First-principles data

Task: estimate the r²SCAN+rVV10 result for francium scandium antimonide (Fr₆ScSb₃) (P2₁/m, No. 11).
Answer: energy of formation -0.61 eV per atom